Within r²SCAN, RuSSe [P2_13] is found to have an electrons per atom (filled shells, Ru 4d) of 7.2, a band centre from the valence band top (filled shells, Ru 4d) of -1.67 eV, an electrons per atom (filled shells, Se 4p) of 4.1, a band centre from the valence band top (filled shells, Se 4p) of -3.99 eV, an electrons per atom (filled shells, S 3p) of 4.2 and a band centre from the valence band top (filled shells, S 3p) of -4.26 eV.
Within r²SCAN, Cr4CuGeS8 [F-43m] is found to have an electrons per atom (filled shells, Cu 3d) of 9.7, a band centre from the Fermi level (filled shells, Cu 3d) of -2.45 eV, an electrons per atom (filled shells, Cr 3d) of 4.7, a band centre from the Fermi level (filled shells, Cr 3d) of -3.18 eV, an electrons per atom (filled shells, Ge 4s) of 1.6 and a band centre from the Fermi level (filled shells, Ge 4s) of -9.09 eV.
Within r²SCAN, B20Mo11Nb4 [Immm] is found to have an electrons per atom (filled shells, Nb 4d) of 4.1, a band centre from the Fermi level (filled shells, Nb 4d) of -4.55 eV, an electrons per atom (filled shells, Mo 4d) of 5.1, a band centre from the Fermi level (filled shells, Mo 4d) of -3.83 eV, an electrons per atom (filled shells, B 2p) of 2.4 and a band centre from the Fermi level (filled shells, B 2p) of -5.80 eV.
N8Na4TiU3 [C2] was studied in r²SCAN, where its electrons per atom (filled shells, N 2p) equals 3.9 and its band centre from the valence band top (filled shells, N 2p) equals -3.03 eV.
Within r2SCAN+rVV10, Cl6Cs2IrLi [P-3m1] is found to have an electrons per atom (filled shells, Cs 5p) of 6.0, a band centre from the valence band top (filled shells, Cs 5p) of -7.30 eV, an electrons per atom (filled shells, Ir 5d) of 7.4, a band centre from the valence band top (filled shells, Ir 5d) of -2.20 eV, an electrons per atom (filled shells, Cl 3p) of 5.5 and a band centre from the valence band top (filled shells, Cl 3p) of -2.98 eV.
Within r²SCAN, BaIInO6 [P312] is found to have an electrons per atom (filled shells, Ba 5p) of 5.9, a band centre from the valence band top (filled shells, Ba 5p) of -9.98 eV, an electrons per atom (filled shells, In 5s) of 0.5, a band centre from the valence band top (filled shells, In 5s) of -4.77 eV, an electrons per atom (filled shells, In 5p) of 0.7 and a band centre from the valence band top (filled shells, In 5p) of -3.21 eV.
Ba3CuIn [C2/m] was studied in r²SCAN, where its electrons per atom (filled shells, Ba 5p) equals 6.0, its band centre from the Fermi level (filled shells, Ba 5p) equals -14.42 eV, its electrons per atom (filled shells, Cu 3d) equals 9.9, its band centre from the Fermi level (filled shells, Cu 3d) equals -3.01 eV, its electrons per atom (filled shells, In 5s) equals 1.7 and its band centre from the Fermi level (filled shells, In 5s) equals -4.93 eV.
MoMnIrSi [F-43m] was studied in r²SCAN, where its electrons per atom (filled shells, Mo 4d) equals 5.6, its band centre from the Fermi level (filled shells, Mo 4d) equals -2.71 eV, its electrons per atom (filled shells, Mn 3d) equals 5.6, its band centre from the Fermi level (filled shells, Mn 3d) equals -2.80 eV, its electrons per atom (filled shells, Ir 5d) equals 8.0 and its band centre from the Fermi level (filled shells, Ir 5d) equals -3.75 eV.
Within r2SCAN+rVV10, C8H10Ag2N6O4S [C2/c] is found to have an electrons per atom (filled shells, N 2p) of 3.7, a band centre from the valence band top (filled shells, N 2p) of -5.22 eV, an electrons per atom (filled shells, H 1s) of 0.6, a band centre from the valence band top (filled shells, H 1s) of -6.96 eV, an electrons per atom (filled shells, S 3p) of 1.2 and a band centre from the valence band top (filled shells, S 3p) of -6.57 eV.
Within r²SCAN, Ti6Pd5Pt [Immm] is found to have an electrons per atom (filled shells, Ti 3d) of 2.8, a band centre from the Fermi level (filled shells, Ti 3d) of -1.87 eV, an electrons per atom (filled shells, Pd 4d) of 9.2, a band centre from the Fermi level (filled shells, Pd 4d) of -3.85 eV, an electrons per atom (filled shells, Pt 5d) of 8.9 and a band centre from the Fermi level (filled shells, Pt 5d) of -4.17 eV.
C13H10NO2P [C2] was studied in r2SCAN+rVV10, where its electrons per atom (filled shells, O 2p) equals 4.8, its band centre from the valence band top (filled shells, O 2p) equals -2.49 eV, its electrons per atom (filled shells, N 2p) equals 4.1 and its band centre from the valence band top (filled shells, N 2p) equals -4.83 eV.
Within r²SCAN, Mn4ScTa [R3m] is found to have an electrons per atom (filled shells, Sc 3d) of 2.0, a band centre from the Fermi level (filled shells, Sc 3d) of -1.84 eV, an electrons per atom (filled shells, Ta 5d) of 4.1, a band centre from the Fermi level (filled shells, Ta 5d) of -2.01 eV, an electrons per atom (filled shells, Mn 3d) of 5.8 and a band centre from the Fermi level (filled shells, Mn 3d) of -2.56 eV.
Within r²SCAN, MgNiSi [P4/nmm] is found to have an electrons per atom (filled shells, Ni 3d) of 8.9, a band centre from the Fermi level (filled shells, Ni 3d) of -2.51 eV, an electrons per atom (filled shells, Si 3p) of 3.7 and a band centre from the Fermi level (filled shells, Si 3p) of -3.51 eV.
C26H18Cl2N2Pd [P-1] was studied in r2SCAN+rVV10, where its electrons per atom (filled shells, C 2p) equals 2.8, its band centre from the valence band top (filled shells, C 2p) equals -5.03 eV, its electrons per atom (filled shells, Cl 3p) equals 5.6 and its band centre from the valence band top (filled shells, Cl 3p) equals -1.85 eV.
Within r²SCAN, Be4Ni2Si [P6_3mc] is found to have an electrons per atom (filled shells, Ni 3d) of 8.8, a band centre from the Fermi level (filled shells, Ni 3d) of -3.16 eV, an electrons per atom (filled shells, Si 3p) of 2.6 and a band centre from the Fermi level (filled shells, Si 3p) of -5.73 eV.
Within r2SCAN+U, FeMoO6Ta [P4_2nm] is found to have an electrons per atom (filled shells, O 2p) of 4.9 and a band centre from the valence band top (filled shells, O 2p) of -4.23 eV.
O5PRbTi [Pna2_1] was studied in r²SCAN, where its electrons per atom (filled shells, O 2p) equals 5.0 and its band centre from the valence band top (filled shells, O 2p) equals -2.36 eV.
Within r²SCAN, Cl2Nd2O7Ta2 [C2/m] is found to have an electrons per atom (filled shells, Cl 3p) of 5.4 and a band centre from the valence band top (filled shells, Cl 3p) of -1.43 eV.
C12H8Cu3N14O6 [P-1] was studied in r2SCAN+rVV10, where its electrons per atom (filled shells, Cu 3d) equals 9.3, its band centre from the valence band top (filled shells, Cu 3d) equals -2.30 eV, its electrons per atom (filled shells, C 2p) equals 2.5, its band centre from the valence band top (filled shells, C 2p) equals -5.65 eV, its electrons per atom (filled shells, O 2p) equals 4.7 and its band centre from the valence band top (filled shells, O 2p) equals -4.02 eV.
PtGe [P63/mmc] was studied in r²SCAN, where its electrons per atom (filled shells, Pt 5d) equals 8.9, its band centre from the Fermi level (filled shells, Pt 5d) equals -4.21 eV, its electrons per atom (filled shells, Ge 4s) equals 1.5, its band centre from the Fermi level (filled shells, Ge 4s) equals -9.19 eV, its electrons per atom (filled shells, Ge 4p) equals 2.6 and its band centre from the Fermi level (filled shells, Ge 4p) equals -4.31 eV.
ScPd14Ga [P4/mmm] was studied in r²SCAN, where its electrons per atom (filled shells, Ga 4p) equals 2.0 and its band centre from the Fermi level (filled shells, Ga 4p) equals -3.88 eV.
Within r2SCAN+rVV10, HfVSe4 [C2/m] is found to have an electrons per atom (filled shells, Hf 5d) of 2.8, an electrons per atom (filled shells, V 3d) of 3.7, a band centre from the Fermi level (filled shells, V 3d) of -2.06 eV, an electrons per atom (filled shells, Se 4p) of 4.4 and a band centre from the Fermi level (filled shells, Se 4p) of -2.72 eV.
CsAgMn2I8 [R-3] was studied in r2SCAN+U+rVV10, where its electrons per atom (filled shells, I 5p) equals 5.4 and its band centre from the Fermi level (filled shells, I 5p) equals -1.71 eV.
Au2CaZn3 [P6/mmm] was studied in r²SCAN, where its electrons per atom (filled shells, Au 5d) equals 9.8, its band centre from the Fermi level (filled shells, Au 5d) equals -5.03 eV, its electrons per atom (filled shells, Zn 3d) equals 10 and its band centre from the Fermi level (filled shells, Zn 3d) equals -7.64 eV.